Calculated properties

When La3YTe4O4 (space group C2, monoclinic) is calculated with r2SCAN, the mean bond length at the La site for 4-fold coordination is 2.479 Å and the mean bond length at the Y site for 4-fold coordination is 2.349 Å.

We ran HSE06 on the point defect v_V (q = 0) (next to 6 O) in MgV3O4F4 (space group Pm, monoclinic) (24-site supercell) (remark: doubtful) and found that its calculated largest spacing between adjacent energy levels near the Fermi level is 1.348 eV.

We ran PBEsol on a neutral Ag vacancy (next to 4 Br and 2 Cl) in CsAgBr2Cl (space group I4/mmm) (30-atom cell) and found that its mean radial shift ⟨Δr⟩ of the defect's first neighbours (negative if inward) is 0.184 Å and its max. displacement of host atoms is 0.509 Å.

We ran LDA on Sc4SbTeSe2 (space group P2/m) and found that its electronic density of states near the Fermi level (within about 0.4 eV) is 0.497 states/eV per atom.

We ran PBEsol on Al5NAs4 (space group Cm, monoclinic) and found that its V/N is 19.6 Å^3/atom.

We ran r2SCAN on the point defect V_O (q = 0) in CoPdO3 (space group R-3, rhombohedral) (40-atom simulation cell, with respect to the elemental phases) and found that its formation energy is 1.86 eV.

When InGa3Al2N6 (space group P31m, trigonal) is calculated with r2SCAN, the calculated largest spacing between adjacent energy levels near the Fermi level is 2.561 eV and the calculated energy of the lowest unoccupied state relative to the highest occupied state is 2.561 eV.

When a Pd8Au(100) slab (space group I4/mmm, tetragonal) (12.4 Å thick layer) is calculated with PET-MAD-S 1.6 (machine-learned potential), the surface energy γ is 1.76 J m⁻².

When a Fe3CoNi(110) slab (space group P4mm, tetragonal) (6.9 Å thick layer) is calculated with r2SCAN (remark: doubtful: it includes the strain energy of another functional's geometry), the surface energy γ is 2.36 J m⁻².

When a neutral Se vacancy (6-fold site) in Ca6YSe8 (space group Fm-3m) (30-atom cell) is calculated with HSE06, the electronic density of states near the Fermi level (within about 0.4 eV) is 0.000 states/eV per atom.

We ran r2SCAN+D3(BJ) on a Cs2IrFCl5(100) slab (space group I4mm, tetragonal) (3.6 Å thick layer) and found that its electron affinity χ is 5.50 eV.

We ran HSE06 on a Ca2PdCuAl4(010) slab (space group Amm2, orthorhombic) (8.3 Å thick layer) and found that its calculated VBM–CBM gap is 0.00 eV.

We ran PBEsol on the (100) surface of SrNbO3 (space group I4/mcm) (5.7 Å film) and found that its electronic density of states near the Fermi level (within about 0.2 eV) is 0.531 states/eV per atom.

When the (110) surface of wolframite-type FeMoO4 (space group P2/c) (3.6 Å film) is calculated with PBEsol, the magnetic moment is 0.67 μ_B/atom.

We ran r2SCAN on Ni substituting for Al in YGa4Al (space group Pmma) (1 in 4) and found that its electronic density of states near the Fermi level (within about 0.4 eV) is 0.372 states/eV per atom.

We ran r2SCAN on a MgZn3SSe3(010) slab (space group Cm, monoclinic) (4.0 Å thick layer) and found that its VBM depth below vacuum is 6.41 eV.